## HfH(NH$_2$)Cl on the Hf/N-terminated (100) surface of HfN
rev-vdW-DF2 results
shortest Hf–N bond length between adsorbate and surface: 2.09 Å
shortest adsorbate-surface Hf-Hf bond length: 3.04 Å
shortest Cl–Hf bond length between adsorbate and surface: 2.70 Å
shortest H–Hf bond length between adsorbate and surface: 2.00 Å
shortest N–Hf bond length between adsorbate and surface: 2.33 Å
Hf–Cl bond length in the adsorbate: 2.48 Å